Formula & Space group & Method & Remark & Photon energy at which the direct absorption coefficient reaches 1 μm⁻¹ [eV] & Calculated onset–gap separation (E$_{onset}$ − E$_{gap}$) [eV] & Photon energy at which the direct absorption coefficient reaches 10 μm⁻¹ [eV] & α$_{dir}$(589 nm) [per μm] & Theoretical maximum power conversion efficiency of a 0.5 μm thick solar cell from direct absorption [%] \\
\hline
K2Po(OH)6 & R-3 & r²SCAN shifted to the HSE06 gap + spin-orbit coupling & - & 3.70 & 0.26 & 3.84 & 0.00 & 0.5 \\
SrZrO3 & Cmcm & r²SCAN shifted to the HSE06 gap & - & 5.38 & 0.29 & 5.75 & 0.00 & 0.0 \\
BiMo2F11 & Ibam & r²SCAN+U shifted to the HSE06 gap & - & 3.72 & 0.86 & 5.04 & 0.00 & 1.5 \\
C$_6$H$_{10}$NO$_5$P & P-1, no. 2 & r²SCAN+rVV10 shifted to the HSE06 gap & - & 4.95 & 0.10 & 5.27 & 0.00 & 0.0 \\
C$_{12}$H$_{16}$N$_2$NiO$_8$ & P-1, no. 2 & r²SCAN+rVV10 shifted to the HSE06 gap & - & 4.13 & 0.09 & 4.56 & 0.00 & 0.0 \\
Cs6Bi4O9 & P-1 & r²SCAN shifted to the HSE06 gap & - & 3.60 & 0.11 & 4.24 & 0.00 & 1.0 \\
Cs2RbRh3F12 & R-3m & r²SCAN shifted to the HSE06 gap & - & 3.30 & 0.06 & 3.93 & 0.00 & 2.2 \\
C12H20Cl2PdS2 & P-1 & r²SCAN+rVV10 shifted to the HSE06 gap & - & 3.84 & 0.45 & 4.34 & 0.00 & 0.3 \\
ErPS$_4$ & I4$_1$/acd, no. 142 & r²SCAN shifted to the HSE06 gap & 4f levels left out & 3.27 & 0.08 & 4.16 & 0.00 & 2.2 \\
C$_{12}$H$_{18}$Cl$_4$N$_2$ & P-1, no. 2 & r²SCAN+rVV10 shifted to the HSE06 gap & - & 4.92 & 0.00 & 6.00 & 0.00 & 0.0 \\
SnCa$_2$Cs$_3$Cl$_9$ & P-3m1, no. 164 & r²SCAN+rVV10 shifted to the HSE06 gap & - & 4.88 & 0.21 & 4.95 & 0.00 & 0.0 \\
Mg$_{10}$Si$_3$O$_{18}$H$_4$ & Pnnm, no. 58 & r²SCAN shifted to the HSE06 gap & - & 7.24 & 0.13 & 7.83 & 0.00 & 0.0 \\